Simulation summary

Within PBEsol, V_Al (q = 0) (next to 8 Al, 2 Mo and 2 Ti) in monoclinic TiMoAl₆ in C2/m, No. 12 (24-atom cell, from the pure elements) is found to have a defect formation enthalpy ΔH_f of 1.89 eV.